PtNi₂Cu₃ in P6̄m2, (112̄0) face, 6.4 Å thick film by SevenNet-0 (machine-learned potential) -> surface energy γ 1.57 J m-2
MgCdHg3S5 in R3m, (11-20) surface, 6.2 Å film by PET-OMAD-S (machine-learned potential) -> surface energy γ 0.37 J m-2
Ta2Nb7 in C2/m, (010) surface, 7.0 Å film by DFT-PBEsol -> surface energy γ 2.39 J m-2
Mo₂RuTe₄ in P1̄, (001) face, 14.1 Å thick film by hybrid DFT (HSE06) (remark: doubtful: it includes the strain energy of another functional's geometry) -> surface energy γ 0.24 J m-2
Ti₃In in Pm3̄m, (111) face, 7.1 Å thick film by HSE03 (remark: doubtful: it includes the strain energy of another functional's geometry) -> surface energy γ 1.84 J m-2
Pb₂SnS₃ in Imm2, (100) face, 8.3 Å thick film by DFT (r2SCAN) -> surface energy γ 0.22 J m-2
BaSr₅O₆ in C2/m, (010) face, 16.5 Å thick film by DFT (r2SCAN) -> surface energy γ 1.37 J m-2
Fe₂Pt₂Ni₃ in I4/mmm, (001) face, 12.4 Å thick film by BLYP+SOC (remark: doubtful: it includes the strain energy of another functional's geometry) -> surface energy γ 1.88 J m-2